Computed values

crystal, system, method, remark, result
5-layer stack of WSe2 in AbA BcB AbA BcB CbC stacking, "stacking listed bottom to top, anions in uppercase", rev-vdW-DF2, not checked against measurements, lattice constant (fixed at the monolayer value) 3.299 Å; interlayer binding energy per unit area per interface 22.63 meV/Å^2; electrostatic potential difference (vacuum above minus vacuum below) -53.3 mV; perpendicular 2D polarization P⊥ (positive from bottom to top) -0.472 pC/m
5-layer stack of MoS2 in AbA BaB CbC BaB AbA stacking, "stacking listed bottom to top, anions in uppercase", r²SCAN+rVV10, -, lattice constant (fixed at the monolayer value) 3.171 Å
a bilayer of α-In2Se3 (fourfold side down) on α-In2Se3 (fourfold side up) sliding from AcBbA BcCaB to AcBbA CaAbC stacking, "under a vertical pressure of 2 GPa, sites lettered from the bottom, anions in capitals", optB86b-vdW, "not checked against measurements; a layer's own planes slip at some shifts, so it may keep its form only by symmetry", lattice constant (fixed at the monolayer value) 4.047 Å; change in the electrostatic potential step (top vacuum minus bottom vacuum) 32.9 mV; out-of-plane 2D switchable polarisation (magnitude of ΔPz/2) 0.146 pC/m
a parallel bilayer of WS2 sliding from AbA BcB to AbA CaC stacking, "at -4% biaxial strain, sites lettered from the bottom, anions in capitals", r²SCAN+rVV10, not checked against measurements, lattice parameter fixed to that of the isolated monolayer at the same strain 3.046 Å; change in the electrostatic potential step (top vacuum minus bottom vacuum) 80.6 mV; out-of-plane 2D switchable polarisation (magnitude of ΔPz/2) 0.357 pC/m; binding energy per area between adjacent layers 22.85 meV/Å^2; sliding activation barrier Ea 11.64 meV per unit cell; sliding energy barrier per unit area 1.448 meV/Å^2
a parallel bilayer of BN sliding from Ab Bc to Ab Ca stacking, "under a vertical pressure of 2 GPa, sites lettered from the bottom, anions in capitals", optB86b-vdW, not checked against measurements, lattice constant (fixed at the monolayer value) 2.510 Å; change in the electrostatic potential step (top vacuum minus bottom vacuum) -398.1 mV; out-of-plane 2D switchable polarisation (magnitude of ΔPz/2) 1.762 pC/m; monolayer 2D elastic constant C11 289.3 N/m; monolayer 2D elastic constant C12 63.8 N/m
4-layer stack of H-MoTe2 in AbA BcB CbC AcA stacking, "stacking listed bottom to top, anions in uppercase", r²SCAN+rVV10, -, lattice constant (fixed at the monolayer value) 3.536 Å